| crystal | method | remark | defect segregation energy with respect to bulk CoSi2 (negative = bound) [eV] |
|---|---|---|---|
| diffusion of the Si vacancy along the Σ9 (221)[1-10] symmetric tilt grain boundary in fluorite CoSi2 | RPBE | not checked against measurements | -1.23 |